Simulation summary

pristine NiAl(110), C atom (bonded to O and Co, and to Ni of the surface; one of 2 alike) of intact adsorbed CoCp(CO)2, surface concentration Γ = 1.08 nm⁻² by RPBE ΔSCF on r2SCAN+rVV10 geometries (remark: its lab check passed, but had no case like this) -> Fermi-referenced C 1s XPS binding energy calibrated to a single measured peak 285.63 eV
a-SiO$_{2}$ with OH coverage of 4.1 nm⁻², C atom (in a molecule with no bond to the surface; bonded to 3 H and Si; one of 3 alike) of intact adsorbed SiMe3(NEt2), surface concentration Γ = 0.69 nm⁻² by r2SCAN ΔSCF on r2SCAN+rVV10 geometries (remark: its lab check passed, but had no case like this; one small patch, and a learned potential made the glass; the surface is metastable, as it has a lower form; at best metastable, as a reacted form is lower) -> C 1s BE (vs. E$_{vac}$ of the adsorbate-free surface, one-point calibration to experiment) 289.57 eV